Task: estimate the r2SCAN+rVV10 result for MoHfO5 (space group P-1).
Answer: ΔHf -2.8 eV per atom

Q: What does r2SCAN+U+rVV10 give for Cs3YAl2V8Si14O46 (space group P1)?
A: The calculated band-gap energy is 0.4 eV.